Calculated properties

* H3PO4-induced splitting of Zr(OH)2F-OZr(OH)3 (ZrO2 model cluster) at its Zr–O bond under aqueous conditions, 3 extra explicit H2O, [etchant] = 1 M, incoming ligand coordinates to the metal first: r2SCAN-D4/SMD//B3LYP-D4 (remark: this method missed its lab check; the change with temperature is unreliable; the metal has fewer neighbors than in many solids, so may react far more easily than its film; the metal may hold too few waters; ωB97M-V's barriers on metals are below measured ones; forms with a further bridge, which can be much lower, were left out) log10 of the Eyring rate per bond in s⁻¹ (80 °C, 1 mol/L of etchant) 6.4, log10 of the Eyring rate per bond in s⁻¹ (160 °C, 1 mol/L of etchant) 7.6
* tin impurity at the CSL Σ5 (310)[001] symmetric tilt boundary in fcc iridium, Ir substitutional site, 2.3 Å off the boundary plane, 1 solute/0.94 nm²: r²SCAN (remark: this method missed its lab check) segregation energy from a substitutional site in bulk Ir (negative if bound) -0.41 eV